Computed values

optB88-vdW run on CoSi2 [I4/mcm], at p = 4.5 GPa finished: lowest zone-centre optic mode frequency (negative when imaginary) = 179.2 1/cm
N12 run on In2BNAs2 [P3m1] finished: formation energy = 0.1 eV/atom
DFT-LDA run on 1T-SnS2, -0.8% equibiaxial strain in (10-10) finished: energy difference ΔE with respect to the unstrained lattice = 0.955 meV/atom, average of the two in-plane principal stresses (tension taken as positive) = -0.749 GPa
PET-OMAD-S (machine-learned potential) run on Y2C [P-3m1] finished: energy relative to the R-3m phase = 8.53 meV/atom
HSE06+D3 run on SiHF3 [Cmc21], at p = 4.5 GPa finished: volume = 11 Å³ per atom
RPA@r2SCAN run on TaTiSi [I4/mmm] finished: formation energy = -0.5 eV/atom
DFT (r2SCAN) run on FeV [Pm-3m], -3% biaxial strain in the (001) plane (remark: doubtful) finished: density of states within about 0.2 eV of the Fermi energy = 0.911 states/eV per atom, mean magnitude of the group velocity on the Fermi surface = 3.647 10⁵ m/s, spin polarization P close to the Fermi level = 33.66 %, largest on-site spin moment = 2.212 μ_B, energy difference ΔE with respect to the unstrained lattice = 16.64 meV/atom, average of the two in-plane principal stresses (tension taken as positive) = -7.523 GPa; vs experiment: unstrained FeV (CsCl type, ordered, Pm-3m): ordered moment = 1.14 μB (for Fe, approximate, derived from sublattice moments of 80% ordered sample)
hybrid DFT (HSE06) run on SrLaAl2Si2 [P-3m1] finished: density of states within about 0.2 eV of the Fermi energy = 0.381 states/eV per atom, Voigt–Reuss–Hill shear modulus = 51.55 GPa, E_Hill = 122.9 GPa, C11 = 165.9 GPa, C12 = 44.84 GPa, C13 = 32.67 GPa
DFT (r2SCAN) run on GeSbAs2 [Cm] finished: lowest zone-centre optic mode frequency (negative when imaginary) = 73.83 1/cm
PET-OMat-S (machine-learned potential) run on Cr2CuRuNi2Ga2 [C222] (remark: not the ground state) finished: bulk modulus = 146 GPa
PBEsol+DMFT run on CaMnTe2O8 [C2/m] (remark: doubtful: the cells may differ in a second way, such as a distortion that only some of them made, so their differences needn't come from the stated change) finished: calculated band gap = 1.1 eV
DFT (PBEsol) run on Ca2PbWO6 [C2/m] finished: effective mass of electrons = 0.46 mₑ
PET-OMAD-S (machine-learned potential) run on CuAl7 [Pmmm] finished: formation energy = 0.0 eV/atom
PET-OMAD-S (machine-learned potential) run on YZnGa [P63mc], at p = 8 GPa finished: lowest zone-centre optic mode frequency (negative when imaginary) = 119.3 1/cm
hybrid DFT (HSE06) run on Ba2SH2 [P-3m1] finished: calculated lowest direct band-gap energy E_dir = 3.432 eV
TPSS run on Cr3PtN [Pm-3m] (remark: not the ground state; doubtful) finished: volume = 11 Å³ per atom
hybrid DFT (HSE06) run on Nb5Mn [P4/mmm] finished: density of states within about 0.4 eV of the Fermi energy = 0.778 states/eV per atom
r2SCAN+D3(BJ)-ATM run on Li2HgSiSe4 [I-42m] finished: mean high-frequency relative permittivity = 6.149, orientationally averaged refractive index in the long-wavelength limit = 2.480
DFT (PBEsol) run on InGaAl2N4 [I-42m], +1.2% equibiaxial strain in (001) finished: lowest zone-centre optic mode frequency (negative when imaginary) = 171.5 1/cm
DFT (PBEsol) run on Rb2TeCl4I2 [I4/m] finished: lowest zone-centre optic mode frequency (negative when imaginary) = 29.54 1/cm, mean high-frequency relative permittivity = 3.924, orientationally averaged refractive index in the long-wavelength limit = 1.981, signed birefringence (n_ε − n_ω) = 0.293
rVV10 run on CuAgAl2C2O2Cl8 [P1], +1.5% uniaxial strain parallel to [010] finished: lowest zone-centre optic mode frequency (negative when imaginary) = 26.84 1/cm
hybrid DFT (HSE06) run on ordered Ga0.8Al0.2N [I-4] finished: volume = 11 Å³ per atom
DFT (PBEsol) run on MgSnPAs [I212121] finished: effective mass of electrons = 0.09 mₑ
DFT (r2SCAN) run on HfTa2C2 [Immm] finished: formation energy = -0.8 eV/atom